Mg2Zn3S4Te (space group R3m) by M08-SO -> computed band gap 2.88 eV
Zn2Al2S2Se3 (space group P-3m1) by HSE06+D3(BJ) -> computed band gap 1.23 eV
Rb2HgRuF6 (space group Fm-3m) by hybrid DFT (HSE06) -> computed band gap 0.92 eV
Cs4KCuO2Se (space group P4/mmm) by SCAN+rVV10 -> computed band gap 1.00 eV
NiSnSe3 (space group C2/m) by r²SCAN+rVV10 -> computed band gap 0.54 eV
MnFe4Pt3Pd4 (space group Pmmm), +4.5% shear strain between [100] and [010] by HSE12s (remark: not the ground state) -> computed band gap 0.00 eV
Au8Ag3 (space group C2/m) by DFT-LDA -> computed band gap 0.00 eV
Sc2Pd2Sn (space group P4/mbm) by hybrid DFT (HSE06) -> computed band gap 0.00 eV